First-principles data

Compound	Case	Method	Remark	Distance between the attacked Sr and the leaving O [Å]	Sr–O_mol distance at the attacked Sr [Å]	Distance between the attacking molecule's oxygen and the transferring hydrogen [Å]	Leaving O–transferred H separation [Å]
a-SrTiO3	reaction Sr-O + H2O → Sr-OH + H-O of one molecule with one Sr-O bond, at one 2.63 Å bond picked for a low transition state, with the attacked Sr bonded to 7 O, and the leaving O to 1 Ti and 3 Sr at angles of 90°, 118° and 145° to the bond, in the product	r2SCAN+rVV10	a learned potential made the glass; other bonds change too; the attacked bond doesn't fully break	2.69	2.62	1.53	1.03